First-principles data

When gaseous Hf(OMe)4(PMe3)⁺ (doublet, cation of: tetramethoxo(trimethylphosphine)hafnium) is calculated with ωB97X-D3(BJ), the Hirshfeld spin population on the PMe3 ligand is 0.74.